DFT results

PBEsol + Landauer transport predicts that F interstitial at the asymmetric Σ75 (3 -4 0)/(2 -11 10) grain boundary in bcc Mo (52.2°) (stability rank 117 (of 129 sites, from the most stable down) by ML interatomic potential, 0.67 solute atoms per nm² of area) (remark: the same calculation in r2SCAN missed its lab check on pure metals' clean boundaries) has a specific resistance added to the clean boundary's of 0.047 fΩ m², a specific resistance of 0.953 fΩ m², a mean electron reflection probability (incident from the (3 -4 0) grain) of 54.0 %, a mean electron reflection probability (incident from the (2 -11 10) grain) of 53.3 % and a Landauer conductance per area of 0.5633 ×10¹⁵ S/m².
PBEsol + Landauer transport predicts that N at the Σ7 (321) symmetric tilt boundary with a [-111] tilt axis in fcc iridium (interstitial solute, areal density 3.62 nm⁻²) (remark: the same calculation in r2SCAN missed its lab check on pure metals' clean boundaries; may not be converged) has a specific resistance added to the clean boundary's of -0.055 fΩ m², a specific resistance of 0.669 fΩ m², a mean electron reflection probability of 57.4 % and a Landauer conductance per area of 0.8586 ×10¹⁵ S/m².